Calculated properties

PdBeSe₂ (space group P4₂/mmc), neutral Se vacancy (V_Se), in the selenium-rich limit
functional: r2SCAN
energy of formation: 3.13 eV

Al₁₆Zn₈Li₁₆Se₃₉ (space group P1), neutral Zn vacancy (V_Zn), in the zinc-rich limit
functional: r²SCAN+rVV10
energy of formation: 0.04 eV

Al₃Be₂Mg₂Li₃S₁₀ (space group P2₁), neutral Mg vacancy (V_Mg), in the magnesium-rich limit
functional: r2SCAN
energy of formation: 6.24 eV

PtBa₂Se (space group P6₃/mmc), neutral Se vacancy (V_Se), in the selenium-rich limit
functional: r²SCAN+rVV10
energy of formation: 4.21 eV

Cr₂CoO₆ (space group P4₂/mnm), neutral O vacancy (V_O), in the oxygen-rich limit
functional: r2SCAN
energy of formation: 2.38 eV

NiPr₃Cl₃ (space group I4₁32), neutral Cl vacancy (V_Cl), in the chlorine-rich limit
functional: r²SCAN+rVV10
energy of formation: 4.48 eV

Ba₃Ge₂Si₂Se (space group Pnma), neutral Se vacancy (V_Se), in the selenium-rich limit
functional: r2SCAN
energy of formation: 4.73 eV

Fe3NiAl4 (space group Pmma), neutral Fe vacancy, Fe-rich
functional: r2SCAN
energy of formation: 0.81 eV

Ba₃Sb₂O₈ (space group R-3m), neutral O vacancy (V_O), in the oxygen-rich limit
functional: r2SCAN
energy of formation: 2.08 eV

Ti₆Mg₂₂O₂₇ (space group Cmmm), neutral Ti vacancy (V_Ti), in the titanium-rich limit
functional: r2SCAN
energy of formation: 0.57 eV

NbSr₂TlO₆ (space group P2₁/c), neutral O vacancy (V_O), in the oxygen-rich limit
functional: r2SCAN
energy of formation: 2.68 eV

Au₄K₃Te₄ (space group P6₃/mmc), neutral K vacancy (V_K), in the potassium-rich limit
functional: r2SCAN
energy of formation: 2.84 eV

RbRu2O6 (space group P63/mcm), neutral O vacancy, O-rich
functional: r2SCAN
energy of formation: 1.08 eV

MoSi₂N₄ (space group P6₃/mmc), neutral N vacancy (V_N), in the nitrogen-rich limit
functional: r2SCAN
energy of formation: 4.40 eV

layered CrLiO₂ (space group R-3m), neutral O vacancy (V_O), in the oxygen-rich limit
functional: r2SCAN
energy of formation: 5.40 eV

AlZnMgAgTe₄ (space group Pc), neutral Te vacancy (V_Te), in the tellurium-rich limit
functional: r²SCAN+rVV10
energy of formation: 2.92 eV

Y6N5F (space group C2/m), neutral N vacancy, N-rich
functional: r2SCAN
energy of formation: 4.59 eV

MgPt8 (space group I4/mmm), neutral Pt vacancy, Pt-rich
functional: r2SCAN
energy of formation: 0.91 eV

Ta₂Al₂Zn₃CaO₁₂ (space group Pn-3), neutral O vacancy (V_O), in the oxygen-rich limit
functional: r2SCAN
energy of formation: 5.88 eV

W₃Ba₄TeO₁₆ (space group P-4), neutral O vacancy (V_O), in the oxygen-rich limit
functional: r2SCAN
energy of formation: 1.33 eV

Ru₄Cr₄La₇SrO₂₄ (space group P1), neutral O vacancy (V_O), in the oxygen-rich limit
functional: r2SCAN
energy of formation: 4.04 eV

Pt₄Fe₂Si (space group P4/mmm), neutral Fe vacancy (V_Fe), in the iron-rich limit
functional: r2SCAN
energy of formation: 1.30 eV

Cd2GeAs4 (space group Pnma), neutral Cd vacancy, Cd-rich
functional: r2SCAN
energy of formation: 1.40 eV

Al₄Ni₉Si₁₂ (space group F-43m), neutral Ni vacancy (V_Ni), in the nickel-rich limit
functional: r2SCAN
energy of formation: -0.29 eV

Nb₄₉Ge₂₃ (space group Pm), neutral Nb vacancy (V_Nb), in the niobium-rich limit
functional: r2SCAN
energy of formation: -0.19 eV

ZrHf₄Pb₅O₁₅ (space group R-3), neutral O vacancy (V_O), in the oxygen-rich limit
functional: r2SCAN
energy of formation: 5.53 eV

W₇Ti₂N₁₀ (space group P4/mmm), neutral N vacancy (V_N), in the nitrogen-rich limit
functional: r2SCAN
energy of formation: 1.27 eV

Pt₃NiW₂ (space group Pmmn), neutral Ni vacancy (V_Ni), in the nickel-rich limit
functional: r2SCAN
energy of formation: 2.28 eV

Ag₃HgAsO₄Te (space group P2₁3), neutral Ag vacancy (V_Ag), in the silver-rich limit
functional: r2SCAN
energy of formation: 1.25 eV

Cd₇Ca₈As₆Se₆ (space group Cm), neutral Se vacancy (V_Se), in the selenium-rich limit
functional: r2SCAN
energy of formation: 3.57 eV

Li2MgZrO4 (space group Imm2), neutral O vacancy, O-rich
functional: r2SCAN
energy of formation: 7.22 eV

Sb₂O₃ (space group Pccn), neutral Sb vacancy (V_Sb), in the antimony-rich limit
functional: r²SCAN+rVV10
energy of formation: 4.96 eV